* bulk GaN (P63mc) in which lead occupies 6.25% of the gallium positions (impurity density 2.7×10²¹ cm⁻³), neutral dopant in a 3m configuration, repeated periodically, cell clamped at the dopant-free r2SCAN lattice: r2SCAN (remark: not checked against measurements) mean Pb nearest-neighbour bond length 2.191 Å, minimum nearest-neighbour distance of Pb 2.171 Å, maximum nearest-neighbor (NN) distance d_max of Pb 2.250 Å, magnitude of the Pb off-centring from the lattice site 0.08 Å, spin magnetic moment per dopant atom 0.61 μ_B, mean undoped-host bond length at the substitution site 1.948 Å